Crystal, Space group, Functional, Result
Sc6MgTe2, P-62m, r²SCAN, absorption cross section per unit volume of a small sphere in water from 400 to 700 nm 22 μm²/μm³; absorption cross section per unit volume of a small sphere in water from 700 to 1350 nm 6.5 μm²/μm³
Tl2TeI6, P2_1/c, r2SCAN+rVV10, electron m* (∥ b) 0.69 mₑ; m_e* (15° from [001]) 0.78 mₑ; effective electron mass at 15° to the a* axis 1.7 mₑ
ordered Hf0.5Zr0.5VAs, I4mm, r²SCAN, absorption cross section per unit volume of a small sphere in water from 400 to 700 nm 14 μm²/μm³; absorption cross section per unit volume of a small sphere in water from 700 to 1350 nm 4.6 μm²/μm³
Ti2Se2S, R-3m, r2SCAN+rVV10, average imaginary part of the interband relative permittivity (800–2500 nm) 18
MnCoPdAl, F-43m, r²SCAN, bare intraband plasma frequency ħω_p 5.74 eV; energy of the lowest-lying plasmon 15.79 eV; solar energy absorption of an opaque layer 46 %; visible transmittance T_vis at a film thickness of 10 nm 23 %; average imaginary part of the interband relative permittivity (800–2500 nm) 5.3
Dy2HgO4, C2/m, r²SCAN, formation energy from the elements -2.93 eV/atom
Sc2CrIr5B2, P4/mbm, r²SCAN, Ir–B nearest-neighbor distance 2.19 angstrom; Cr–Ir nearest-neighbor distance 2.63 angstrom; Sc–B nearest-neighbor distance 2.66 angstrom
Sr3CaCu, Pm-3m, r²SCAN, "CIELAB lightness L* 87; CIELAB a* -3; CIELAB b* (+ yellow, − blue) 15; C*_ab 15"
Ti2SbP, P63/mmc, r²SCAN, dip position in the reflection spectrum 550 nm; R at the reflectance dip 42 %
Zr3CoGa3, C2/m, r²SCAN, mean net atomic charge of Zr from Bader analysis 1.40 e; mean net atomic charge of Co from Bader analysis -0.72 e; mean net atomic charge of Ga from Bader analysis -1.16 e
Zr7Ni10, Cmce, r²SCAN, Zr–Ni nearest-neighbor distance 2.59 angstrom; nearest-neighbour Ni–Ni distance 2.62 angstrom
BaSrMgAsP, Cmc2_1, r2SCAN+rVV10, average Bader volume per Ba atom 30.5 Å^3; average Bader volume per Sr atom 19.9 Å^3; average Bader volume per Mg atom 7.3 Å^3; average Bader volume per As atom 43.5 Å^3; average Bader volume per P atom 45.2 Å^3
EuSn2Br6, R-3m, HSE06, computed lowest direct bandgap 1.59 eV
ordered ZnSe0.2S0.8, I-4m2, r²SCAN, shear modulus G 34.5 GPa; E 89.8 GPa; lateral contraction ratio ν 0.30; crystallographic density D_x 4.40 g/cm^3; B 75.7 GPa; universal elastic anisotropy (A_U) 0.87
CrNi7, Fm-3m, r²SCAN, on-site magnetic moment m_Cr 2.63 μB
Hf6PtSe2, P-62m, r²SCAN, Hf–Pt nearest-neighbor distance 2.65 angstrom; Hf–Se nearest-neighbor distance 2.81 angstrom
Ta2Mn3Fe, P63/mmc, r²SCAN, V/N 13.6 Å^3/atom
Ru2AgZn9, P4/mmm, r²SCAN, K_0 132 GPa
CaLa2SnO6, R-3, r²SCAN, CBM effective mass 0.89 mₑ
ZrFeCo2, R-3m, r²SCAN, Fe–Co nearest-neighbor distance 2.40 angstrom; Zr–Co nearest-neighbor distance 2.81 angstrom; Zr–Fe nearest-neighbor distance 2.85 angstrom
Y3MgAg, Cmcm, r²SCAN, V/N 27.3 Å^3/atom
Na2SnF4, C2/c, r2SCAN shifted to the HSE06 gap, direct absorption edge (α = 1 μm⁻¹) 5.59 eV; computed onset–gap separation (E_onset − E_gap) 0.22 eV; direct absorption edge (α = 10 μm⁻¹) 5.70 eV; direct absorption coefficient at 589 nm 0.00 per μm; photovoltaic efficiency limit of a 0.5 μm film from direct optical transitions 0.0 %
NiRh5Pt6, Immm, r²SCAN, on-site magnetic moment m_Ni 1.09 μB
Ra3Am2MoO9, P-3m1, HSE06, computed lowest direct bandgap 0.56 eV